Computed values

compound & symmetry & system & theory & conduction-band effective mass [m_e] & measured \\
\hline
SSeTe2Zn4 & Pmm2, no. 25 & - & RPBE & 0.10 & - \\
SiO2 & P6222 & +2% biaxial strain in the (11-20) plane & DFT (LDA) & 0.53 & SiO2 (amorphous): electron mass 0.5 m_e (film, tunnelling effective mass, thermally grown thin oxide, Fowler-Nordheim tunnelling) \\
MgO5Zn4 & I-4m2, no. 119 & (100)-plane biaxial strain: -1.5% & DFT (LDA) & 0.17 & - \\
AgCu2Al3O6 & C2/m & -1% biaxial strain in the (001) plane & revPBE+D3(BJ) & 0.62 & - \\